First-principles data

| Crystal | Symmetry | System | Functional | Result |
|---|---|---|---|---|
| ordered Hf0.5Zr0.5N | No. 187 | W_Zr, 1 of 9 replaced | PBEsol | density of states within about 0.4 eV of the Fermi level 0.267 states/eV per atom |
| monoclinic ZrO2 | P21/c | Mg substituting for Zr, 1 in 8 | r2SCAN+D3(BJ) | substitution energy 7.9 eV |